Calculated properties

Compound & Space group & Case & Functional & Remark & Oxygen 1s initial-state chemical shift in binding energy, referenced to the perfect lattice, for the atom with the 2nd highest value among 3 distinct kinds lying 3.3 Å from the centre of the defect [eV] & Initial-state O 1s ΔBE referenced to the defect-free host (1 atom, distance to defect center 3.3 Å, algebraic maximum over 3 nonequivalent sites at that distance) [eV] & Initial-state O 1s core-level binding-energy shift relative to the perfect crystal (single atom 3.4 Å from the defect center, lower value of the 2 inequivalent sites at that distance) [eV] & Initial-state O 1s core-level binding energy shift relative to the pristine crystal for an atom 3.4 Å from the defect center (higher value of 2 inequivalent site types at that distance) [eV] & O 1s initial-state CLS (binding-energy scale, perfect-crystal reference) of one atom at a distance of 3.8 Å from the defect centre [eV] & O 1s initial-state CLS (binding-energy scale, perfect-crystal reference) of one atom at a distance of 4.5 Å from the defect centre [eV] \\
\hline
monoclinic HfO$_{2}$ & P2$_{1}$/c & S atom occupying an O lattice site paired with a Sc atom occupying a Hf lattice site, net charge +1, at the O lattice position having 3 Hf atoms 2.04 to 2.14 Å away & r²SCAN & such values missed their lab check & 0.27 & 0.40 & 0.12 & 0.23 & 0.19 & 0.41 \\